Calculated properties

1. surface-bound CHC on the (111) facet of molybdenum, lateral cell area: 1.2 nm²: RPBE//rev-vdW-DF2 mean formation energy per adsorbate (0.8 per nm², against CH4(g) and H2(g)) 2.07 eV, mean formation energy per adsorbate (2.5 per nm², against CH4(g) and H2(g)) 1.91 eV, mean formation energy per adsorbate (5.0 per nm², against CH4(g) and H2(g)) 2.02 eV, mean formation energy per adsorbate (5.8 per nm², against CH4(g) and H2(g)) 2.03 eV, mean formation energy per adsorbate (6.7 per nm², against CH4(g) and H2(g)) 2.31 eV, mean formation energy per adsorbate (7.5 per nm², against CH4(g) and H2(g)) 2.55 eV
2. CH3C adlayer on the Ni/Si-terminated NiSi(010) surface (b < a < c), lateral cell area: 1.16 nm²: RPBE//rev-vdW-DF2 (remark: not checked against measurements; the surface itself rearranges) mean formation energy per adsorbate (5.2 per nm², against CH4(g) and H2(g)) 2.39 eV, mean formation energy per adsorbate (6.9 per nm², against CH4(g) and H2(g)) 2.59 eV, mean formation energy per adsorbate (7.8 per nm², against CH4(g) and H2(g)) 2.73 eV, mean formation energy per adsorbate (8.7 per nm², against CH4(g) and H2(g)) 2.88 eV, mean formation energy per adsorbate (11.3 per nm², against CH4(g) and H2(g)) 3.59 eV
3. adlayer of CH3O on Si-terminated IrSi(011) (axes b < a < c), lateral cell area: 1.57 nm²: optB88-vdW//rev-vdW-DF2 (remark: not checked against measurements; the surface itself rearranges; may be far too high, as forms that rebuild the surface were set aside) mean formation energy per adsorbate (12.7 per nm², against CH4(g), H2O(g) and H2(g)) 0.83 eV
4. surface-bound CN on the (111) facet of copper, lateral cell area: 0.9 nm²: r2SCAN+rVV10//rev-vdW-DF2 (remark: at best metastable in rev-vdW-DF2) mean formation energy per adsorbate (11.1 per nm², against CH4(g), NH3(g) and H2(g)) 3.58 eV, mean formation energy per adsorbate (13.3 per nm², against CH4(g), NH3(g) and H2(g)) 4.05 eV